First-principles data

* ZnMgSeTe in R3m, No. 160: BEEF-vdW energy of formation -0.85 eV per atom